First-principles data

We ran rev-vdW-DF2 on MeOH adsorbed on bare Co(0001) (coverage 1.19 per nm², intact) and found that its shortest adsorbate–surface O–Co distance is 2.15 Å.

When the reaction [C2H3O2]* + HfCl4 → Cl* + [C2H3O2]HfCl3* at a full inhibitor layer of acetic acid (bound by AcOH → C2H3O2* + ½ H2; 7.2 per nm²) on bare Pt(111) surface (supercell area of 1.67 nm²) is calculated with r2SCAN+rVV10 (remark: an inhibitor lifts off the surface, over an unknown barrier; an unconfirmed saddle; includes a rearrangement of the surface), the qB(reacting Pt, TS) from Bader charge analysis is 0.06 e, the qB(reacting O, TS) from Bader charge analysis is -1.25 e, the qB(reacting Hf, TS) from Bader charge analysis is 2.56 e and the qB(reacting Cl, TS) from Bader charge analysis is -0.38 e.

We ran r2SCAN+rVV10 on a gain peak (mostly the antisymmetric deformation of CH3 bonded to C) in the infrared difference spectrum (after less before, reacting groups only, field normal to the surface, 20 cm-1 line width) of the step Hf(NEtMe)4 → Hf(NEtMe)3* + NEtMe* on bare (0001) facet of β-phase Si₃N₄ (simulation cell of 1.5 nm²) (remark: not checked against measurements; the product may have lower forms) and found that its gain in integrated IR intensity per cell, taken as that of one line of matching height is 26 km/mol.

When a short-circuited Ta(110)/Hf₀.₅Zr₀.₅O₂(001)/Ta(110) capacitor with a polar Pca2_1 film (tFE = 8 cation layers, cation-ordered, Ta (bcc) strained to the FE, abrupt interfaces, single domain, P referenced to Fm-3m fluorite) is calculated with TASK on r2SCAN+rVV10 geometries (remark: not checked against measurements), the normal component of the electric field within the film (negative if directed against the polarisation) is 2.3 MV/cm.

When a free-standing HfO₂ slab (parent phase: polar orthorhombic Pca21, orientation: (001), cation layers: 6) (polar axis c, 1×2 cell, with 2 × (OH⁻ added on the positive face and H⁺ added on the negative face), doped with 1 N for O and 1 F for O per 52 Å² cell, dopants in the outermost cation layer at the polarization's negative face) is calculated with r2SCAN+rVV10 (remark: not checked against measurements), the minimum separation d_min between nitrogen and fluorine atoms is 3.00 Å and the average change in bond vectors far from the dopants is 0.01 Å.

When a T-phase (P42/nmc) ZrO₂ (100) film with 8 layers of metal ions and vacuum on both sides (orientation given for a 3.6 × 3.6 × 5.2 Å bulk cell, each surface carrying 1 adsorbed NH₃ per 37 Å²) is calculated with r2SCAN on r2SCAN+rVV10 geometries (remark: not checked against measurements), the relative energy of the parent bulk polymorph, referenced to bulk monoclinic P21/c is 79.8 meV per cation.

We ran rev-vdW-DF2 on an ordered monolayer of the sulfonic acid C12H26O3S (R-SO3H → RSO3* + ½ H2, R = dodecyl) on pristine Mo(110) (packing density 3.58 molecules/nm², 1 per supercell) (remark: not checked against measurements) and found that its per-molecule reaction energy ΔEr (from the uncoated surface and gaseous reactant, ΔEr < 0 favorable) is -3.38 eV, its reaction energy per unit area relative to the uncoated surface and gas-phase molecules (negative = favorable) is -12.1 eV/nm² and its bare-substrate work function is 4.86 eV.

We ran PBEsol + Boltzmann transport with a constant mean free path on Ca1 In4 Ir1 [Pmma] (relaxed using the r2SCAN functional, b the shortest axis and a the longest) (remark: the same calculation in r2SCAN missed its lab check) and found that its weak-field ordinary Hall coefficient at 295 K with the magnetic field along the a axis is 7.99 ×10⁻¹⁰ m³/C, its ordinary RH (B ∥ b, B → 0, 295 K) is 3.12 ×10⁻¹⁰ m³/C, its ordinary weak-field Hall coefficient at 295 K with the field along the c axis (negative for electron-like carriers) is 9.56 ×10⁻¹⁰ m³/C and its direction-averaged initial slope dρ_H/dB of the ordinary Hall resistivity at 295 K (negative if electron-like) is 6.89 ×10⁻¹⁰ m³/C.

When a freestanding 1.41 nm (101̄0) film of ruthenium [P6₃/mmc] (slab of 12 atomic layers cleaved to leave Ru 0.78 Å above the underlying plane on each face) is calculated with r2SCAN (remark: not checked against measurements; magnetic here, unlike the bulk, perhaps spuriously), the per-atom excess energy E_exc vs. bulk (0 K) is 0.383 eV per atom and the excess energy per unit nominal surface area at 0 K is 3.19 J m⁻².

We ran B3LYP-D4/C-PCM with 12 explicit outer waters on [Hf(C₆H₅O₇)(OH)(H₂O)₃]⁰(aq) (capped trigonal prismatic, singlet, ligand bound by 1 alcohol O and 2 carboxyl O, protonated at carboxyl O; ligand, in any protonation state: citrate) and found that its mean bond length from Hf to the ligand's alcohol O is 2.116 Å, its average Hf–O bond distance for coordinated carboxy groups is 2.186 Å, its average Hf–OH bond length is 2.071 Å, its average Hf–O distance to the coordinated water molecules is 2.208 Å, its total number of HBs donated to the outer solvating waters is 6 and its number of hydrogen bonds accepted from outer-sphere water molecules is 8.

We ran r2SCAN on the coherent twin boundary on (112) in Nb [Im-3m] (after sliding sideways from the ideal structure, under 3% compressive strain along the plane's normal, counting the work against that constant stress) (remark: not checked against measurements) and found that its planar fault energy is 253 mJ/m².

We ran rev-vdW-DF2 on an adlayer of CH3O on Si-terminated C54-TiSi2(111) (1.36 nm² cell) (remark: the surface itself rearranges) and found that its work function of the adsorbate-covered surface at 2.9 per nm² is 3.90 eV, its adsorbate Bader charge, averaged over the adlayer, at 2.9 adsorbates/nm² is -0.82 e, its work function of the adsorbate-covered surface at 5.9 per nm² is 3.43 eV, its adsorbate Bader charge, averaged over the adlayer, at 5.9 adsorbates/nm² is -0.82 e, its work function of the adsorbate-covered surface at 7.3 per nm² is 2.85 eV and its adsorbate Bader charge, averaged over the adlayer, at 7.3 adsorbates/nm² is -0.84 e.

We ran rev-vdW-DF2 on N on S's site beside N on S's site in the same plane in free-standing monolayer 2H-MoS2 (remark: not checked against measurements) and found that its charge-neutral formation energy with respect to N₂ gas and α-sulfur is 3.40 eV.

We ran LDA on w-AlN:B with B at 8.33% of cation sites ((0001) film, +3% biaxial strain, Al₄₄B₄N₄₈ SQS cell, homogeneous polarization switching via the h-BN-like structure) (remark: not checked against measurements) and found that its activation barrier for ferroelectric switching is 214.2 meV per formula unit and its energy of the switched state relative to the initial state, with the dopant sites unchanged is 0.1 meV per formula unit.

We ran B3LYP-D4/C-PCM on the first transition state in the aqueous cleavage of the Si-O bond of Si(CH3)(OH)2-OSiH3 (a cluster model of a low-k organosilicate) by water (helped by H2SO4) (3 further explicit waters, etchant at 1 mol/L, its parts already together, associative path; at this point: Si-O forms) and found that its length of the Si–O bond to the leaving group is 1.724 Å, its magnitude of the imaginary wavenumber is 123 1/cm, its forming Si–O bond distance is 2.313 Å and its ∠(incoming group···central atom–leaving group) is 172 deg.

We ran HISS on a silicon dangling bond with three silicon neighbors after hydrogen addition, close to the interface of HfO₂ with Si(001) (depth 0.6 Å in the Si, upper (001) face against HfO₂, interface 1) (remark: one site in one model; a lower structure may be missing; the same calculation in HSE06 missed its lab check) and found that its energy released on binding a free H atom, with the defect in charge state 0 both before and after is 3.36 eV, its binding energy relative to an isolated H atom with the Fermi level at Si midgap (positive = bound) is 3.36 eV and its binding energy relative to an isolated H atom with the Fermi level at the Si conduction band minimum (positive = bound) is 3.14 eV.

We ran transition-state theory with Eckart tunneling on r2SCAN-D4//ωB97X-D3(BJ) on the gas-phase conversion of MoO₂I₂ to MoO₂(CH₃O)I via protonolysis by CH₃OH with release of HI (remark: the same calculation in ωB97M-V missed its lab check on rates) and found that its log10(k∞/cm³ molecule⁻¹ s⁻¹) at 100 °C is -18.5, its log10(k∞/cm³ molecule⁻¹ s⁻¹) at 200 °C is -17.7, its log10(k∞/cm³ molecule⁻¹ s⁻¹) at 300 °C is -17.0 and its log10(k∞/cm³ molecule⁻¹ s⁻¹) at 400 °C is -16.6.

When gaseous CH3CFCH3 is calculated with ωB97M-V//ωB97X-D3(BJ) (remark: not checked against measurements), the adiabatic electron affinity EA_ad is 0.16 eV.

We ran LAK + Landauer transport on the hcp Ru(0001) / melt-quenched TaN (thickness ≈ 5 Å) / hcp Ru(0001) trilayer (lowest total energy among 3 small samples, stack order bottom → top, close-packed rows aligned parallel) (remark: the same calculation in r2SCAN missed its lab check on sharp joins of pure metals; a learned potential made the glass) and found that its area-specific resistance is 2.77 fΩ m², its ⟨R⟩, average electron reflection probability is 82.5 % and its Landauer–Büttiker conductance per unit area is 0.2977 ×10¹⁵ S/m².

We ran r2SCAN on Cl on S's site next to N on S's site in 2H-WS2 [P63/mmc] (2H polytype, at the measured lattice, charge 0, C3v symmetry, local vibrational mode: the 3rd highest of 3, mostly of atoms other than the defect's N, in a phonon gap) (remark: its lab check passed, but had no case like this) and found that its Δω_harm (¹⁴N → ¹⁵N at the defect N) is -0.1 1/cm.

We ran RPA+rSE@PBEsol//r2SCAN+rVV10 on RuCp2 adsorbed on Si(100)-(2×1), with one Cl on each dimer atom (undissociated, 0.85 molecules/nm²) (remark: not checked against measurements) and found that its energy of adsorption, negative when adsorption is favorable is -0.58 eV.

When (111) cleavage through a layer of substitutional Sb on Cu sites in copper [Fm3̄m] (antimony sheet concentration 4.52/nm², equivalent to 1 in every 4 primitive planar cells, neutral supercell, split at an interlayer distance of 2.06 Å) is calculated with r2SCAN, the unrelaxed cleavage energy at full separation is 2.021 J m⁻².

We ran r2SCAN on an In atom (neighbours O at 2.08, 2.12, 2.17, 2.17 and 2.18 Å; nearest metal In at 3.24 Å; 2.22 Å from the defect) at an O vacancy (charge +2; the missing O was bonded to 2 In and 1 Ga; nearest metals Ga at 1.9 Å, In at 2.2 Å, In at 2.2 Å, In at 3.4 Å and In at 3.8 Å) in amorphous In-Ga-Zn oxide (In:Ga:Zn = 3:1:1) (remark: not checked against measurements; a learned potential made the glass; includes a lasting rearrangement of the glass; without the cell's charged background, about 0.2 eV higher per unit of positive charge; with the core hole its sign may differ) and found that its In 1s binding energy shift without final-state effects, relative to the In average in the defect-free film is 0.23 eV and its change in the atom's initial-state In 1s binding energy on introducing the defect is 0.78 eV.

We ran LAK + Boltzmann transport with a constant mean free path on La1 Rh1 Sn1 [P6̄2m] (at the r2SCAN equilibrium geometry) (remark: the same calculation in r2SCAN missed its lab check) and found that its apparent Hall density at T = 295 K based on the magnitude of the average RH is 3.45 ×10²² cm⁻³ and its ratio of Hall mobility to mean free path (in nm) at 295 K is 0.882 cm²/(V s).